{"compound": "Pt2Sn3", "space_group": "#194", "system": "(0001) surface, Sn-terminated, with Pt beneath", "method": "r²SCAN", "directionally averaged tensile surface stress [N/m]": 1.6}
{"compound": "Hf2Zr2C3", "space_group": "C2/m", "system": "(100) surface, ending in half a plane of C over Zr", "method": "r²SCAN", "directionally averaged tensile surface stress [N/m]": 0.8}
{"compound": "MnGe2F6", "space_group": "#14", "system": "(010) surface, Ge-terminated, with F, F and F beneath", "method": "r2SCAN+U", "directionally averaged tensile surface stress [N/m]": 0.0}
{"compound": "MnRhAs", "space_group": "P-62m", "system": "(10-10) surface, ending in Mn over As", "method": "r²SCAN", "directionally averaged tensile surface stress [N/m]": 2.3}
{"compound": "ZnTaO3", "space_group": "#2", "system": "(010) surface, Ta-terminated, with a half layer of O and Zn beneath", "method": "r²SCAN", "directionally averaged tensile surface stress [N/m]": 2.8}
{"compound": "Zr4BN2", "space_group": "#63", "system": "(001) surface, terminated by a half layer of ZrB, with Zr beneath", "method": "r²SCAN", "directionally averaged tensile surface stress [N/m]": 1.4}
{"compound": "Ti4O5", "space_group": "#87", "system": "(101) surface, O-terminated, with Ti beneath", "method": "r²SCAN", "directionally averaged tensile surface stress [N/m]": 1.5}
{"compound": "ordered GeTe0.75Se0.25", "space_group": "#13", "system": "(001) surface, terminated by 2 Ge, with Te3Se beneath", "method": "r2SCAN+rVV10", "directionally averaged tensile surface stress [N/m]": 0.2}